Computed values

1. Co2Si [Fm-3m]: PBEsol near-Fermi-level density of states (DOS, window half-width ≈ 0.2 eV) 1.415 states/eV per atom, ⟨v$_F$⟩ 3.009 10⁵ m/s, electron spin polarization in an energy window around E$_F$ -37.42 %, maximum spin magnetic moment on a single atom 0.261 μ_B
2. TaW$_3$ [Immm]: mBEEF average volume per atom 15.8 A^3/atom
3. HfNi$_2$B$_2$ [I4/mmm]: SevenNet-l3i5 (machine-learned potential) average volume per atom 10.4 A^3/atom
4. InGa$_2$Al$_3$Sb$_6$ [P3m1], -1% biaxial strain in the (11-20) plane: PBEsol E(ε) − E(0) 1.926 meV per atom, average in-plane normal stress (+ tensile, − compressive) -1.043 GPa
5. In3GaAl2Sb6 [Pmm2]: optB88-vdW (remark: doubtful: it includes the strain energy of another functional's geometry) enthalpy of formation -0.13 eV atom⁻¹
6. WMo$_3$Se$_8$ [P$\bar{6}$m2]: rVV10 average volume per atom 21.3 A^3/atom
7. KGaSi [P$\bar{6}$m2]: r2SCAN enthalpy of formation -0.19 eV atom⁻¹
8. CdHg3SeTe3 [R3m]: optB88-vdW enthalpy of formation -0.17 eV atom⁻¹
9. Ba$_2$MnTeO$_6$ [Fm$\bar{3}$m], +1.5% biaxial strain in the (001) plane: r2SCAN+rVV10 (remark: not the ground state) magnetic moment 0.50 μB/atom
10. Mg$_2$RuGa$_3$ [R$\bar{3}$m], -3% biaxial strain in the (0001) plane: PBEsol+DMFT maximum dynamically screened moment of a d shell in the paramagnetic state 0.071 μ_B, maximum equal-time d-shell moment 1.367 μ_B, quasiparticle mass enhancement factor m*/m$_b$ 1.075
11. Ag$_2$In$_2$TeSe$_3$ [C2]: SevenNet-0 (machine-learned potential) shear sound speed (polycrystalline) 1.304 km s⁻¹, Debye temperature from elastic constants 140.4 K
12. AuCu2Zn [P4/mmm]: PET-OMat-S (machine-learned potential) enthalpy of formation -0.12 eV atom⁻¹
13. ZnRh$_2$In [Fm$\bar{3}$m], on the lattice of LiRh2In: HSE06 near-Fermi-level density of states (DOS, window half-width ≈ 0.2 eV) 0.254 states/eV per atom
14. MnCo$_5$P [P4/mmm]: PBEsol mass density 8.582 g/cm3, mean nearest-neighbor separation 2.260 Å, unit-cell parameter a 3.505 Å, unit cell dimension c 5.995 Å, first-shell ⟨d⟩ at the Co site 2.344 Å
15. Zr$_3$Ti$_3$Te$_4$ [Amm2], -1% uniaxial strain along [100]: rVV10 (remark: without LO-TO splitting) highest-frequency Γ mode without LO–TO splitting 242 cm-1
16. RuCu$_2$Al$_2$ [P3m1]: PET-MAD-S 1.6 (machine-learned potential) elastic stiffness c44 39.93 GPa, Voigt-Reuss-Hill Poisson ratio ν$_{VRH}$ 0.332, longitudinal wave speed c$_L$ in a polycrystal 5.418 km s⁻¹, shear sound speed (polycrystalline) 2.720 km s⁻¹, Debye temperature from elastic constants 373.5 K